First-principles data

r2SCAN+rVV10 predicts that an inhibitor layer of ethanol (bound by EtOH + OH* → C2H5O* + H2O) on OH-terminated amorphous SiO$_{2}$ (4.1 OH nm⁻²) (1.45 nm² cell, 0.7 molecules per nm²) (remark: one patch of a glass that a learned potential made; the slab has a lower form; this layer may not form) has a highest occupied level of the slab (relative to vacuum) of -8.04 eV and a lowest unoccupied level of the slab (relative to vacuum) of -1.86 eV.

r2SCAN+rVV10 gives the etch step (*Si)2(*SiF)SiF + H2O(g) + H2O(g) → (*Si)2(*SiF)Si(OH) + HF(g) + H2O(g) (H2O replacing F, with a second H2O as the proton's relay) on F-Si(100) surface (2×1, 1 F on each dimer atom) (1.18 nm² cell) (remark: its k-points omit Γ, so the gap may be too wide) a highest occupied level of the slab (before the step, relative to vacuum) of -6.77 eV, a lowest unoccupied level of the slab (before the step, relative to vacuum) of -5.34 eV, a highest occupied level of the slab (after the step, with any gaseous product gone, relative to vacuum) of -6.40 eV and a lowest unoccupied level of the slab (after the step, with any gaseous product gone, relative to vacuum) of -4.98 eV.